Relaxed structures from a DFT study of S on N's site next to Ti on Al's site in AlN (P63mc)

They can include metastable forms and reference structures, such as a clean host or a free molecule. Learned potentials proposed many of the starting structures, and made any amorphous part.

A periodic cell (Al149N149STi, charge +2), relaxed in HSE06:
300
Lattice="15.5237 0 0 -7.7618 13.4439 0 0 0 14.9044" pbc="T T T"
S -0.001 1.793 1.75
N 3.157 1.789 1.893
N 6.226 1.798 1.89
N 9.297 1.798 1.89
N 12.365 1.789 1.893
N -1.576 4.529 1.893
N 1.575 4.529 1.893
N 4.656 4.481 1.895
N 7.761 4.485 1.892
N 10.867 4.481 1.895
N -3.119 7.182 1.89
N -0.001 7.175 1.897
N 3.117 7.182 1.89
N 6.212 7.169 1.892
N 9.311 7.169 1.892
N -4.654 9.842 1.89
N 4.653 9.842 1.89
N -1.554 9.859 1.893
N 1.553 9.859 1.893
N 7.761 9.86 1.895
N -6.18 12.504 1.893
N -3.101 12.545 1.897
N -0.001 12.549 1.893
N 3.1 12.545 1.897
N 6.179 12.504 1.893
Al 4.712 0.891 2.489
Al 7.761 0.894 2.484
Al 10.811 0.891 2.489
Al 3.116 3.592 2.496
Al 6.215 3.589 2.481
Al 9.307 3.589 2.481
Al 12.407 3.592 2.496
Al -1.576 6.325 2.489
Al 1.575 6.325 2.489
Al 4.663 6.277 2.481
Al 7.761 6.274 2.481
Al 10.859 6.277 2.481
Al -3.103 8.964 2.484
Al -0.001 8.972 2.482
Al 3.102 8.964 2.484
Al 6.209 8.955 2.481
Al 9.313 8.955 2.481
Al -4.625 11.606 2.489
Al -1.545 11.647 2.482
Al 1.544 11.647 2.482
Al 4.624 11.606 2.489
Al 7.761 11.638 2.496
Al 1.79 0.759 2.58
Al 13.732 0.759 2.58
Al -0.001 3.861 2.58
N 1.57 0.886 4.417
N 4.658 0.897 4.384
N 7.761 0.895 4.379
N 10.864 0.897 4.384
N 13.952 0.886 4.416
N -0.001 3.607 4.417
N 3.1 3.583 4.391
N 6.209 3.585 4.377
N 9.314 3.585 4.377
N 12.423 3.583 4.391
N -1.554 6.275 4.384
N 1.553 6.275 4.384
N 4.656 6.274 4.377
N 7.761 6.274 4.377
N 10.867 6.274 4.377
N -3.104 8.963 4.379
N -0.001 8.964 4.378
N 3.103 8.963 4.379
N 6.208 8.963 4.377
N 9.314 8.963 4.377
N -4.657 11.65 4.384
N 4.656 11.65 4.384
N -1.552 11.651 4.378
N 1.551 11.651 4.378
N 7.761 11.657 4.391
Al -0.001 1.793 4.979
Al 3.126 1.8 5.005
Al 6.216 1.796 4.971
Al 9.306 1.796 4.971
Al 12.397 1.8 5.005
Al -1.57 4.496 5.005
Al 1.569 4.496 5.005
Al 4.665 4.486 4.968
Al 7.761 4.484 4.965
Al 10.858 4.486 4.968
Al -3.112 7.175 4.971
Al -0.001 7.178 4.971
Al 3.11 7.175 4.971
Al 6.211 7.169 4.965
Al 9.312 7.169 4.965
Al 7.761 9.85 4.968
Al -4.657 9.851 4.971
Al -1.552 9.86 4.967
Al 1.551 9.86 4.967
Al 4.656 9.851 4.971
Al -6.206 12.525 5.005
Al -3.099 12.544 4.971
Al -0.001 12.547 4.967
Al 3.098 12.544 4.971
Al 6.205 12.525 5.005
N -0.001 1.793 6.881
N 3.104 1.792 6.892
N 6.21 1.794 6.864
N 9.313 1.794 6.864
N 12.418 1.792 6.892
N -1.553 4.482 6.892
N 1.551 4.482 6.892
N 4.659 4.483 6.862
N 7.761 4.482 6.861
N 10.864 4.483 6.862
N -3.107 7.17 6.864
N -0.001 7.172 6.864
N 3.106 7.17 6.864
N 6.209 7.17 6.861
N 9.313 7.17 6.861
N -4.658 9.858 6.864
N -1.553 9.859 6.862
N 1.552 9.859 6.862
N 4.657 9.858 6.864
N 7.761 9.857 6.862
N -6.21 12.548 6.892
N -3.104 12.547 6.864
N -0.001 12.548 6.862
N 3.103 12.547 6.864
N 6.208 12.548 6.892
Al 7.761 0.895 7.449
Al 6.212 3.587 7.449
Al 9.31 3.587 7.449
Al 4.66 6.276 7.449
Al 7.761 6.274 7.448
Al 10.863 6.276 7.449
Al -3.104 8.964 7.449
Al -0.001 8.967 7.45
Al 3.103 8.964 7.449
Al 6.209 8.959 7.449
Al 9.314 8.959 7.449
Al -1.549 11.65 7.45
Al 1.548 11.65 7.45
Al 1.552 0.896 7.474
Al 4.669 0.891 7.454
Al 10.854 0.891 7.454
Al 13.97 0.896 7.474
Al -0.001 3.586 7.474
Al 3.116 3.592 7.459
Al 12.406 3.592 7.459
Al -1.554 6.287 7.454
Al 1.553 6.287 7.454
Al -4.647 11.644 7.454
Al 4.646 11.644 7.454
Al 7.761 11.638 7.459
N 4.665 0.892 9.346
N 7.761 0.894 9.344
N 10.858 0.892 9.346
N 3.114 3.591 9.349
N 6.211 3.585 9.346
N 9.312 3.585 9.346
N 12.409 3.591 9.349
N -1.553 6.284 9.346
N 1.552 6.284 9.346
N 4.658 6.275 9.346
N 7.761 6.274 9.345
N 10.865 6.275 9.346
N -3.104 8.964 9.344
N -0.001 8.965 9.346
N 3.103 8.964 9.344
N 6.208 8.961 9.346
N 9.314 8.961 9.346
N -4.65 11.647 9.346
N 4.648 11.647 9.346
N 7.761 11.641 9.349
N -1.551 11.65 9.346
N 1.55 11.65 9.346
N 1.546 0.9 9.396
N 13.976 0.9 9.396
N -0.001 3.579 9.396
Al 3.132 1.803 9.915
Al 6.217 1.795 9.929
Al 9.306 1.795 9.929
Al 12.391 1.803 9.915
Al -1.575 4.5 9.915
Al 1.574 4.5 9.915
Al 4.669 4.488 9.933
Al 7.761 4.484 9.931
Al 10.854 4.488 9.933
Al -3.111 7.176 9.93
Al -0.001 7.179 9.931
Al 3.11 7.176 9.93
Al 6.211 7.169 9.931
Al 9.312 7.169 9.931
Al 7.761 9.845 9.933
Al -4.655 9.851 9.93
Al -1.552 9.86 9.93
Al 1.551 9.86 9.93
Al 4.654 9.851 9.93
Al -6.205 12.519 9.915
Al -3.098 12.543 9.931
Al -0.001 12.547 9.93
Al 3.097 12.543 9.931
Al 6.204 12.519 9.915
Al -0.001 1.793 9.957
N 3.138 1.805 11.811
N 6.217 1.797 11.827
N 9.306 1.797 11.827
N 12.385 1.805 11.811
N -1.58 4.505 11.811
N 1.579 4.505 11.811
N 4.663 4.485 11.832
N 7.761 4.484 11.829
N 10.859 4.485 11.832
N -3.113 7.175 11.827
N -0.001 7.172 11.83
N 3.112 7.175 11.827
N 6.211 7.169 11.829
N 9.312 7.169 11.829
N -4.657 9.85 11.827
N -1.553 9.859 11.828
N 1.552 9.859 11.828
N 4.656 9.85 11.827
N 7.761 9.851 11.832
N -6.204 12.513 11.811
N -3.104 12.547 11.83
N -0.001 12.548 11.828
N 3.103 12.547 11.83
N 6.202 12.513 11.811
N -0.001 1.793 12.001
Al 1.654 0.838 12.312
Al 13.869 0.838 12.312
Al -0.001 3.703 12.312
Al 4.685 0.892 12.411
Al 7.761 0.894 12.412
Al 10.837 0.892 12.411
Al 3.122 3.595 12.409
Al 6.216 3.588 12.415
Al 9.307 3.588 12.415
Al 12.401 3.595 12.409
Al -1.564 6.301 12.411
Al 1.563 6.301 12.411
Al 4.662 6.279 12.415
Al 7.761 6.274 12.414
Al 10.861 6.279 12.415
Al -3.103 8.964 12.412
Al -0.001 8.969 12.414
Al 3.102 8.964 12.412
Al 6.208 8.956 12.415
Al 9.315 8.956 12.415
Al -4.64 11.629 12.411
Al -1.548 11.649 12.414
Al 1.547 11.649 12.414
Al 4.639 11.629 12.411
Al 7.761 11.631 12.409
N 1.633 0.85 14.241
N 13.89 0.85 14.241
N -0.001 3.679 14.241
N 4.675 0.892 14.309
N 7.761 0.893 14.309
N 10.848 0.892 14.309
Ti -0.001 1.793 14.278
N 3.1 3.583 14.315
N 6.209 3.585 14.314
N 9.313 3.585 14.314
N 12.422 3.583 14.315
N -1.558 6.292 14.309
N 1.557 6.292 14.309
N 4.657 6.274 14.314
N 7.761 6.274 14.312
N 10.866 6.274 14.314
N -3.102 8.965 14.309
N -0.001 8.966 14.312
N 3.101 8.965 14.309
N 6.209 8.963 14.314
N 9.314 8.963 14.314
N -4.645 11.638 14.309
N -1.55 11.65 14.312
N 1.549 11.65 14.312
N 4.644 11.638 14.309
N 7.761 11.656 14.315
Al 3.157 1.8 14.901
Al 6.224 1.795 14.898
Al 9.298 1.795 14.898
Al 12.365 1.8 14.901
Al -1.586 4.524 14.901
Al 1.585 4.524 14.901
Al 4.667 4.488 14.902
Al 7.761 4.485 14.9
Al 10.855 4.488 14.902
Al -3.115 7.182 14.898
Al -0.001 7.183 14.899
Al 3.114 7.182 14.898
Al 6.212 7.168 14.9
Al 9.31 7.168 14.9
Al -4.652 9.845 14.898
Al 4.651 9.845 14.898
Al 7.761 9.847 14.902
Al -1.552 9.86 14.898
Al 1.551 9.86 14.898
Al -6.19 12.498 14.901
Al -3.094 12.541 14.899
Al -0.001 12.546 14.898
Al 3.093 12.541 14.899
Al 6.189 12.498 14.901

A periodic cell (Al149N149STi, charge +1, net moment 1 μB), relaxed in HSE06:
300
Lattice="15.5237 0 0 -7.7618 13.4439 0 0 0 14.9044" pbc="T T T"
S 0.001 1.792 1.778
N 3.165 1.788 1.896
N 6.229 1.799 1.894
N 9.294 1.8 1.894
N 12.358 1.792 1.901
N -1.582 4.534 1.901
N 1.578 4.534 1.897
N 4.657 4.482 1.896
N 7.76 4.486 1.894
N 10.862 4.484 1.898
N -3.121 7.184 1.894
N -0.001 7.177 1.898
N 3.119 7.184 1.893
N 6.212 7.169 1.894
N 9.309 7.17 1.894
N -4.653 9.839 1.894
N 4.652 9.84 1.893
N -1.553 9.858 1.895
N 1.553 9.859 1.895
N 7.761 9.859 1.896
N -6.175 12.498 1.896
N -3.099 12.544 1.898
N 0 12.549 1.895
N 3.099 12.546 1.898
N 6.177 12.5 1.897
Al 4.712 0.892 2.488
Al 7.762 0.895 2.485
Al 10.812 0.894 2.488
Al 3.112 3.591 2.491
Al 6.214 3.59 2.481
Al 9.307 3.59 2.482
Al 12.407 3.592 2.493
Al -1.577 6.323 2.488
Al 1.575 6.322 2.486
Al 4.662 6.277 2.481
Al 7.761 6.275 2.482
Al 10.859 6.278 2.482
Al -3.103 8.963 2.485
Al 0 8.971 2.482
Al 3.103 8.964 2.485
Al 6.21 8.957 2.481
Al 9.312 8.957 2.481
Al -4.625 11.606 2.488
Al -1.544 11.647 2.482
Al 1.545 11.648 2.482
Al 4.626 11.608 2.486
Al 7.761 11.642 2.491
Al 1.788 0.761 2.575
Al 13.736 0.762 2.572
Al -0.001 3.856 2.572
N 1.576 0.883 4.417
N 4.662 0.896 4.385
N 7.761 0.895 4.381
N 10.86 0.896 4.385
N 13.947 0.884 4.417
N -0.001 3.613 4.417
N 3.101 3.583 4.39
N 6.209 3.585 4.379
N 9.312 3.586 4.379
N 12.42 3.585 4.392
N -1.555 6.28 4.385
N 1.554 6.279 4.384
N 4.657 6.275 4.378
N 7.761 6.275 4.379
N 10.865 6.276 4.379
N -3.103 8.964 4.381
N 0 8.965 4.378
N 3.103 8.964 4.381
N 6.208 8.963 4.378
N 9.314 8.963 4.379
N -4.654 11.648 4.385
N 4.654 11.648 4.384
N -1.551 11.651 4.379
N 1.55 11.651 4.378
N 7.762 11.656 4.39
Al -0.001 1.793 4.966
Al 3.126 1.8 5.001
Al 6.216 1.796 4.971
Al 9.307 1.796 4.971
Al 12.397 1.8 4.999
Al -1.57 4.497 4.999
Al 1.568 4.497 4.999
Al 4.663 4.486 4.966
Al 7.761 4.484 4.966
Al 10.859 4.486 4.967
Al -3.111 7.175 4.971
Al 0 7.178 4.97
Al 3.11 7.175 4.971
Al 6.21 7.17 4.966
Al 9.312 7.17 4.966
Al -4.656 9.852 4.971
Al -1.551 9.86 4.968
Al 1.551 9.86 4.968
Al 4.655 9.853 4.971
Al 7.761 9.852 4.966
Al -6.205 12.526 5.001
Al -3.098 12.544 4.971
Al 0 12.547 4.968
Al 3.098 12.545 4.97
Al 6.204 12.527 4.999
N 0 1.793 6.866
N 3.106 1.793 6.888
N 6.211 1.795 6.864
N 9.312 1.795 6.864
N 12.416 1.793 6.886
N -1.554 4.483 6.886
N 1.553 4.483 6.886
N 4.66 4.483 6.861
N 7.761 4.483 6.862
N 10.862 4.484 6.861
N -3.107 7.171 6.864
N 0 7.173 6.864
N 3.106 7.171 6.864
N 6.209 7.17 6.862
N 9.313 7.17 6.862
N -4.658 9.857 6.864
N -1.552 9.859 6.864
N 1.552 9.859 6.864
N 4.657 9.857 6.864
N 7.761 9.856 6.861
N -6.208 12.546 6.888
N -3.102 12.546 6.864
N 0 12.548 6.864
N 3.103 12.547 6.864
N 6.208 12.546 6.886
Al 7.761 6.274 7.45
Al 1.55 0.898 7.469
Al 4.668 0.892 7.453
Al 7.762 0.895 7.451
Al 10.857 0.892 7.454
Al 13.973 0.898 7.467
Al -0.001 3.583 7.467
Al 3.114 3.592 7.457
Al 6.212 3.587 7.451
Al 9.311 3.587 7.451
Al 12.408 3.592 7.456
Al -1.554 6.285 7.454
Al 1.553 6.285 7.454
Al 4.659 6.276 7.451
Al 10.863 6.276 7.451
Al -3.104 8.963 7.451
Al 0 8.966 7.452
Al 3.104 8.964 7.451
Al 6.209 8.96 7.451
Al 9.314 8.96 7.451
Al -4.648 11.645 7.453
Al -1.549 11.65 7.452
Al 4.648 11.646 7.454
Al 7.761 11.64 7.457
Al 1.55 11.65 7.452
N 4.667 0.891 9.344
N 7.762 0.895 9.345
N 10.858 0.892 9.344
N 3.113 3.591 9.344
N 6.21 3.586 9.347
N 9.312 3.586 9.347
N 12.409 3.591 9.342
N -1.553 6.283 9.344
N 1.552 6.283 9.345
N 4.658 6.275 9.347
N 7.761 6.274 9.347
N 10.865 6.275 9.347
N -3.103 8.963 9.345
N 0 8.964 9.347
N 3.103 8.964 9.346
N 6.209 8.962 9.347
N 9.314 8.962 9.347
N -4.648 11.646 9.344
N 4.65 11.648 9.345
N 7.761 11.641 9.344
N -1.55 11.65 9.347
N 1.551 11.651 9.347
N 1.547 0.9 9.384
N 13.977 0.901 9.378
N -0.001 3.578 9.378
Al 3.128 1.802 9.913
Al 6.216 1.794 9.931
Al 9.31 1.794 9.932
Al 12.399 1.801 9.916
Al -1.57 4.495 9.917
Al 1.567 4.494 9.918
Al 4.665 4.487 9.936
Al 7.762 4.483 9.934
Al 10.859 4.486 9.936
Al -3.108 7.173 9.932
Al 0 7.175 9.934
Al 3.108 7.174 9.932
Al 6.21 7.17 9.934
Al 9.313 7.17 9.934
Al -4.655 9.852 9.931
Al -1.551 9.859 9.933
Al 1.552 9.859 9.933
Al 4.655 9.855 9.932
Al 7.761 9.85 9.936
Al -6.206 12.524 9.913
Al -3.099 12.544 9.933
Al 0.001 12.547 9.933
Al 3.1 12.546 9.934
Al 6.206 12.529 9.918
Al -0.002 1.794 9.976
N 3.143 1.804 11.802
N 6.219 1.797 11.827
N 9.307 1.797 11.827
N 12.386 1.806 11.802
N -1.58 4.503 11.803
N 1.578 4.502 11.806
N 4.662 4.485 11.834
N 7.761 4.484 11.831
N 10.86 4.486 11.833
N -3.112 7.174 11.827
N -0.001 7.171 11.832
N 3.111 7.175 11.828
N 6.21 7.17 11.831
N 9.312 7.17 11.831
N -4.655 9.849 11.827
N -1.552 9.858 11.83
N 1.552 9.859 11.83
N 4.656 9.851 11.828
N 7.762 9.853 11.834
N -6.2 12.509 11.802
N -3.102 12.546 11.831
N 0.001 12.548 11.83
N 3.104 12.548 11.832
N 6.204 12.515 11.806
N 0.002 1.792 11.957
Al 1.649 0.841 12.319
Al 13.881 0.846 12.354
Al 4.683 0.894 12.413
Al 7.764 0.896 12.415
Al 10.847 0.897 12.415
Al 3.113 3.591 12.411
Al 6.214 3.587 12.417
Al 9.31 3.587 12.417
Al 12.409 3.591 12.412
Al -0.002 3.689 12.355
Al -1.563 6.291 12.415
Al 1.561 6.292 12.415
Al 4.66 6.277 12.417
Al 7.761 6.275 12.416
Al 10.862 6.277 12.417
Al -3.103 8.962 12.415
Al 0 8.965 12.417
Al 3.104 8.963 12.415
Al 6.208 8.959 12.417
Al 9.315 8.958 12.417
Al -4.642 11.63 12.413
Al -1.547 11.649 12.417
Al 1.55 11.65 12.417
Al 4.646 11.635 12.415
Al 7.761 11.642 12.41
N 1.712 0.805 14.224
N 13.825 0.827 14.23
N -0.012 3.746 14.231
N 4.693 0.892 14.311
N 7.763 0.894 14.311
N 10.834 0.895 14.313
Ti 0.058 1.757 14.326
N 3.097 3.582 14.317
N 6.209 3.587 14.316
N 9.31 3.588 14.316
N 12.418 3.586 14.319
N -1.567 6.303 14.313
N 1.564 6.301 14.312
N 4.658 6.275 14.316
N 7.76 6.275 14.314
N 10.862 6.276 14.316
N -3.102 8.963 14.311
N 0 8.967 14.315
N 3.102 8.964 14.311
N 6.209 8.962 14.316
N 9.312 8.963 14.316
N -4.635 11.623 14.311
N -1.546 11.648 14.314
N 1.549 11.649 14.315
N 4.639 11.628 14.312
N 7.761 11.661 14.317
Al 3.162 1.791 14.898
Al 6.228 1.796 14.9
Al 9.299 1.797 14.899
Al 12.377 1.788 14.898
Al -1.569 4.52 14.898
Al 1.555 4.518 14.895
Al 4.659 4.485 14.901
Al 7.76 4.486 14.901
Al 10.86 4.485 14.902
Al -3.116 7.181 14.899
Al -0.002 7.179 14.896
Al 3.113 7.182 14.899
Al 6.211 7.169 14.901
Al 9.309 7.17 14.901
Al -4.65 9.841 14.9
Al 4.651 9.846 14.899
Al -1.551 9.858 14.899
Al 1.552 9.859 14.899
Al 7.76 9.856 14.901
Al -6.179 12.5 14.898
Al -3.093 12.541 14.897
Al 0.001 12.548 14.899
Al 3.097 12.545 14.896
Al 6.18 12.527 14.895

A periodic cell (Al149N149STi, net moment 2 μB), relaxed in HSE06:
300
Lattice="15.5237 0 0 -7.7618 13.4439 0 0 0 14.9044" pbc="T T T"
Al -0.002 1.791 -0.001
Al 3.096 1.783 0
Al 6.216 1.783 0
Al 9.315 1.791 -0.001
Al -1.555 4.48 -0.001
Al 10.867 4.48 -0.001
Al -0.013 7.168 0
Al 9.325 7.168 0
Al -4.657 9.859 0
Al -1.554 9.859 0
Al 1.547 9.87 0
Al 7.765 9.87 0
Al -3.106 12.546 0
Al 3.103 12.549 -0.001
Al 6.209 12.549 -0.001
N 4.656 4.239 1.796
N 2.894 7.291 1.795
N 6.418 7.291 1.796
N -0.005 1.791 1.898
N 3.082 1.752 1.895
N 6.231 1.752 1.895
N 9.318 1.791 1.898
N 12.418 1.792 1.895
N -1.556 4.478 1.898
N 1.554 4.483 1.9
N 7.758 4.483 1.9
N 10.869 4.478 1.898
Ti 4.656 6.274 1.902
N -3.106 7.172 1.893
N -0.047 7.171 1.895
N 9.359 7.171 1.895
N -4.653 9.861 1.897
N -1.558 9.861 1.897
N 1.527 9.898 1.895
N 4.656 9.855 1.9
N 7.785 9.898 1.895
N -6.209 12.546 1.893
N -3.106 12.542 1.897
N -0.003 12.546 1.893
N 3.105 12.552 1.898
N 6.207 12.552 1.898
Al 1.54 0.883 2.481
Al 4.656 0.891 2.475
Al 7.773 0.883 2.481
Al 10.869 0.898 2.482
Al 13.967 0.898 2.482
Al 3.1 3.544 2.477
Al 6.213 3.544 2.477
Al -0.001 3.585 2.481
Al 9.313 3.585 2.481
Al 12.418 3.581 2.482
Al -1.571 6.27 2.481
Al 1.514 6.29 2.477
Al 7.798 6.29 2.477
Al 10.883 6.27 2.481
Al -3.106 8.962 2.479
Al -0.005 8.965 2.475
Al 3.071 8.986 2.477
Al 6.241 8.986 2.477
Al 9.317 8.965 2.475
Al -4.659 11.651 2.479
Al -1.553 11.651 2.479
Al 1.546 11.668 2.481
Al 4.656 11.651 2.481
Al 7.766 11.668 2.481
S 4.656 6.274 4.246
N 1.535 0.881 4.381
N 4.656 0.888 4.384
N 7.777 0.881 4.381
N 10.87 0.898 4.381
N 13.966 0.898 4.381
N 3.073 3.528 4.389
N 6.239 3.528 4.389
N -0.005 3.583 4.383
N 9.317 3.583 4.383
N 12.418 3.58 4.381
N -1.575 6.267 4.381
N 1.487 6.275 4.389
N 7.825 6.275 4.389
N 10.887 6.267 4.381
N -3.106 8.961 4.381
N -0.008 8.966 4.384
N 3.07 9.017 4.389
N 6.242 9.017 4.389
N 9.32 8.966 4.384
N -4.659 11.652 4.381
N -1.552 11.652 4.381
N 1.547 11.673 4.381
N 4.656 11.655 4.383
N 7.766 11.673 4.381
Al 3.081 1.746 4.97
Al 6.231 1.746 4.97
Al -0.007 1.79 4.966
Al 9.319 1.79 4.966
Al 12.418 1.792 4.967
Al 4.656 4.228 5.046
Al -1.558 4.477 4.966
Al 1.544 4.477 4.972
Al 7.768 4.477 4.972
Al 10.87 4.477 4.966
Al -3.106 7.171 4.971
Al -0.052 7.173 4.97
Al 9.365 7.173 4.97
Al 2.884 7.296 5.046
Al 6.428 7.296 5.046
Al -4.652 9.862 4.965
Al -1.56 9.862 4.965
Al 1.522 9.901 4.97
Al 4.656 9.867 4.972
Al 7.79 9.901 4.97
Al -6.209 12.547 4.971
Al -3.106 12.54 4.965
Al -0.002 12.547 4.971
Al 3.105 12.553 4.966
Al 6.207 12.553 4.966
N -0.002 1.791 6.864
N 3.101 1.783 6.87
N 6.211 1.783 6.87
N 9.314 1.791 6.864
N 12.418 1.792 6.865
N 4.656 4.45 6.899
N -1.555 4.481 6.864
N 1.552 4.481 6.874
N 7.76 4.481 6.874
N 10.867 4.481 6.864
N -3.106 7.172 6.868
N -0.01 7.172 6.87
N 3.076 7.186 6.899
N 6.236 7.186 6.899
N 9.322 7.172 6.87
N -4.655 9.86 6.864
N -1.556 9.86 6.864
N 1.545 9.865 6.87
N 4.656 9.858 6.874
N 7.767 9.865 6.87
N -6.208 12.546 6.868
N -3.106 12.544 6.864
N -0.003 12.546 6.868
N 3.103 12.549 6.864
N 6.209 12.549 6.864
Al 4.656 6.274 7.434
Al 1.546 0.891 7.455
Al 4.656 0.888 7.454
Al 7.766 0.891 7.455
Al 10.867 0.897 7.452
Al 13.969 0.897 7.452
Al -0.007 3.581 7.45
Al 3.088 3.57 7.477
Al 6.224 3.57 7.477
Al 9.319 3.581 7.45
Al 12.418 3.583 7.452
Al -1.56 6.271 7.455
Al 1.53 6.268 7.477
Al 7.782 6.268 7.477
Al 10.872 6.271 7.455
Al -3.106 8.964 7.453
Al -0.008 8.966 7.454
Al 3.098 8.983 7.477
Al 6.214 8.983 7.477
Al 9.32 8.966 7.454
Al -4.657 11.65 7.453
Al -1.555 11.65 7.453
Al 1.55 11.658 7.455
Al 4.656 11.658 7.45
Al 7.762 11.658 7.455
N 1.548 0.895 9.349
N 4.656 0.892 9.347
N 7.764 0.895 9.349
N 10.866 0.896 9.348
N 13.97 0.896 9.348
N -0.006 3.582 9.345
N 9.318 3.582 9.345
N 12.418 3.584 9.348
N -1.556 6.272 9.349
N 4.656 6.274 9.336
N 10.868 6.272 9.349
N -3.106 8.963 9.349
N -0.004 8.964 9.347
N 9.316 8.964 9.347
N -4.658 11.651 9.349
N -1.554 11.651 9.349
N 1.552 11.654 9.349
N 4.656 11.656 9.345
N 7.76 11.654 9.349
N 3.101 3.581 9.364
N 6.211 3.581 9.364
N 1.547 6.273 9.364
N 7.765 6.273 9.364
N 3.102 8.966 9.364
N 6.21 8.966 9.364
Al -0.003 1.791 9.937
Al 3.103 1.783 9.937
Al 6.209 1.783 9.937
Al 9.316 1.791 9.937
Al 12.418 1.792 9.936
Al -1.555 4.479 9.937
Al 1.542 4.476 9.936
Al 4.656 4.485 9.942
Al 7.77 4.476 9.936
Al 10.867 4.479 9.937
Al -3.106 7.17 9.937
Al -0.009 7.174 9.937
Al 3.107 7.168 9.942
Al 6.205 7.168 9.942
Al 9.321 7.174 9.937
Al -4.656 9.86 9.938
Al -1.555 9.86 9.938
Al 1.544 9.864 9.937
Al 4.656 9.869 9.936
Al 7.768 9.864 9.937
Al -6.21 12.547 9.937
Al -3.106 12.545 9.938
Al -0.002 12.547 9.937
Al 3.104 12.55 9.937
Al 6.208 12.55 9.937
N -0.002 1.792 11.832
N 3.104 1.783 11.826
N 6.208 1.783 11.826
N 9.315 1.792 11.832
N 12.418 1.792 11.833
N -1.555 4.48 11.832
N 1.542 4.476 11.82
N 4.656 4.486 11.844
N 7.77 4.476 11.82
N 10.867 4.48 11.832
N -3.106 7.171 11.831
N -0.009 7.175 11.826
N 3.108 7.167 11.844
N 6.204 7.167 11.844
N 9.322 7.175 11.826
N -4.657 9.859 11.834
N -1.555 9.859 11.834
N 1.543 9.863 11.826
N 4.656 9.87 11.82
N 7.769 9.863 11.826
N -6.209 12.547 11.831
N -3.106 12.546 11.834
N -0.002 12.547 11.831
N 3.104 12.549 11.832
N 6.208 12.549 11.832
Al 1.55 0.894 12.419
Al 4.656 0.894 12.421
Al 7.763 0.894 12.419
Al 10.866 0.896 12.421
Al 13.97 0.896 12.421
Al -0.005 3.583 12.423
Al 3.091 3.576 12.399
Al 6.221 3.576 12.399
Al 9.317 3.583 12.423
Al 12.418 3.584 12.421
Al -1.556 6.273 12.419
Al 1.538 6.267 12.399
Al 7.775 6.267 12.399
Al 10.868 6.273 12.419
Al -3.106 8.962 12.421
Al -0.003 8.963 12.421
Al 3.103 8.977 12.399
Al 6.21 8.977 12.399
Al 9.315 8.963 12.421
Al -4.658 11.651 12.421
Al -1.553 11.651 12.421
Al 1.55 11.654 12.419
Al 4.656 11.655 12.423
Al 7.762 11.654 12.419
Al 4.656 6.274 12.459
N 1.545 0.891 14.312
N 4.656 0.895 14.318
N 7.767 0.891 14.312
N 10.867 0.897 14.317
N 13.969 0.897 14.317
N -0.006 3.582 14.319
N 3.076 3.563 14.279
N 6.237 3.563 14.279
N 9.318 3.582 14.319
N 12.418 3.583 14.317
N -1.561 6.271 14.312
N 1.518 6.26 14.279
N 7.794 6.26 14.279
N 10.873 6.271 14.312
N -3.106 8.963 14.317
N -0.002 8.963 14.318
N 3.099 8.998 14.279
N 6.213 8.998 14.279
N 9.314 8.963 14.318
N -4.658 11.651 14.317
N -1.554 11.651 14.317
N 1.55 11.659 14.312
N 4.656 11.657 14.319
N 7.762 11.659 14.312
N 4.656 6.274 14.389
Al 12.418 1.792 14.902
Al 4.656 4.391 14.851
Al 1.551 4.481 14.898
Al 7.761 4.481 14.898
Al -3.106 7.17 14.902
Al 3.026 7.215 14.851
Al 6.286 7.215 14.851
Al 4.656 9.859 14.898
Al -6.211 12.547 14.902
Al -0.001 12.547 14.902
